{"formula": "freestanding (001)-oriented film of θ-phase Al2O3 (C2/m, 2 cation layers thick)", "case": "Miller indices referred to a 11.8 × 2.9 × 5.6 Å cell, clean surface", "xc": "r2SCAN+rVV10", "remark": "not checked against measurements; the film left that phase as it relaxed, and what it became depends on the search", "layer-averaged cation Bader charge (cation layer 1 from the surface, mean of top and bottom) [e]": 2.49}
{"formula": "α-quartz silicon dioxide", "sg": "P3221, trigonal", "case": "substitutional F on the O site adjacent to F at an interstitial site, charge -1, spin 1/2, about C1 symmetry, nucleus: O with 2 Si at 1.61 to 1.65 Å, 1.65 Å from the atom with the most spin", "xc": "r2SCAN on HSE06 geometries", "remark": "this charge is never the stable one", "e²qQ/h for ¹⁷O [MHz]": -5.48, "spin density integrated over the atom's Voronoi cell [electrons]": 0.027}
{"formula": "gaseous Sn(OH)(Me-amd)⁻", "case": "doublet, rearranged, anion of: (N,N'-dimethylacetamidinato)(hydroxo)tin", "xc": "ωB97X-D3(BJ)", "Hirshfeld charge on Sn [e]": -0.07, "Hirshfeld spin population ρ_spin(Sn)": 0.83}
{"formula": "O-deficient site (V_O) with 2 H added, close to the a-Al2O3/a-InGa3Zn2O8 interface", "case": "a-InGa3Zn2O8 side of interface 1, d = 1.1 Å", "xc": "hybrid DFT (HSE06)", "remark": "one site in one model; one charge is only metastable; the glass itself may hold the carrier; includes a wider rearrangement of the stack; this method missed its lab check", "+2/0 CTL referenced to the VBM of amorphous InGa3Zn2O8 [eV]": 3.59}
{"formula": "interstitial-site C at the 86° asymmetric boundary joining (8 -9 1 5) and (4 -3 -1 -15) grain surfaces in Ru (hcp)", "case": "stability rank 71 (of 84 sites, from the most stable down) by ML interatomic potential, 0.97 solute atoms per nm² of area", "xc": "RPBE", "remark": "not checked against measurements", "E_seg relative to the most stable site in bulk Ru (negative if bound) [eV]": -0.24}
{"formula": "rhombohedral YOF", "sg": "R-3m", "case": "interstitial Ta", "xc": "r2SCAN with HSE06 band edges", "remark": "a lower state may be missing; a further charge may be stable", "most positive stable charge state [e]": 5, "q_min (lowest stable charge state) [e]": 0.00}
{"formula": "non-crystalline InGaZnO4 formed by cooling at 3 kelvin per picosecond", "case": "Ga atom (bonded to 4 O; 3.88 Å from the defect) at an O vacancy holding one H (charge +1; as H on metal; the missing O was bonded to 1 In, 1 Ga and 1 Zn; nearest metals In at 1.7 Å, Ga at 2.1 Å, Zn at 2.2 Å, Zn at 2.8 Å and Ga at 3.0 Å)", "xc": "LAK on r2SCAN geometries", "remark": "such values missed their lab check; a learned potential made the glass", "⁷¹Ga quadrupole coupling C_Q (eQV_zz/h) [MHz]": -18.3}
{"formula": "O vacancy with added H and F near the a-HfO2/a-In2O3 interface", "case": "a-HfO2 side of interface 1, d = 0.0 Å", "xc": "DFT (r2SCAN)", "remark": "one site in one model; a lower structure may be missing; not checked against measurements", "binding energy (positive if bound) relative to a free H atom and a free F atom (charge +2 before and after) [eV]": 8.89, "binding energy (positive if bound) relative to a free H atom and a free F atom (Fermi level at the VBM of amorphous In2O3) [eV]": 8.89, "binding energy (positive if bound) relative to a free H atom and a free F atom (Fermi level at mid-gap of amorphous In2O3) [eV]": 8.89, "binding energy (positive if bound) relative to a free H atom and a free F atom (Fermi level at the CBM of amorphous In2O3) [eV]": 8.89}
{"formula": "nitrogen substituting for oxygen in amorphous indium gallium zinc oxide (In:Ga:Zn = 1:1:2)", "case": "in place of an O atom that had two Ga neighbors at 1.86 and 1.88 Å and one Zn neighbor at 1.99 Å", "xc": "HISS", "remark": "a learned potential made the glass; not checked against measurements, and a related check on crystals missed; a single hole may be bound too weakly; one site in one model", "trap depth Ec − Et (0/−1) [eV]": 0.96, "trap level Et − Ev (0/−1) [eV]": 2.38}
{"formula": "amorphous oxide with a metal composition of In:Ga:Zn = 2:3:1", "case": "In atom (neighbours O at 2.07, 2.13, 2.13, 2.19 and 2.48 Å; nearest metal Ga at 3.09 Å; 4.04 Å from the defect) at an O vacancy holding two H (charge +1; as H2; the missing O was bonded to 1 In, 2 Ga and 1 Zn; nearest metals Ga at 2.1 Å, Ga at 2.3 Å, In at 2.4 Å, Zn at 2.8 Å and Ga at 3.4 Å)", "xc": "LAK on r2SCAN geometries", "remark": "a learned potential made the glass; this form is never the stable one in HSE06", "atomic s spin population ρs in the PAW sphere [electrons]": 0.003, "spin-up minus spin-down p occupancy of the atom's PAW sphere [electrons]": 0.000, "local d spin magnetization in the PAW sphere [electrons]": 0.000}
{"formula": "Ti + Ir system (two neutral atoms in free space)", "case": "b = 0 trajectory on the lowest electronic state found, as a function of relative translational energy", "xc": "scalar-relativistic Hartree-Fock", "remark": "not checked against measurements; lacks spin-orbit coupling, which matters here", "apsis of the collision at 3 eV [Å]": 1.795, "apsis of the collision at 10 eV [Å]": 1.523, "apsis of the collision at 30 eV [Å]": 1.304, "apsis of the collision at 100 eV [Å]": 1.065}
{"formula": "hafnium silicon selenide (HfSiSe)", "sg": "P4/nmm, tetragonal", "case": "at the r2SCAN equilibrium geometry", "xc": "LAK + Boltzmann transport with a constant mean free path", "remark": "not checked against measurements", "[ρ(B) − ρ(0)]/ρ(0) (orbital, B ⊥ J, mean of three axes, Bλ = 100 T nm) [%]": 5.3, "[ρ(B) − ρ(0)]/ρ(0) (orbital, B ⊥ J, mean of three axes, Bλ = 1000 T nm) [%]": 150, "longitudinal Lorentz-force magnetoresistance Δρ/ρ0 (three-axis mean, B × mean free path = 100 T nm) [%]": 3.4, "longitudinal Lorentz-force magnetoresistance Δρ/ρ0 (three-axis mean, B × mean free path = 1000 T nm) [%]": 43}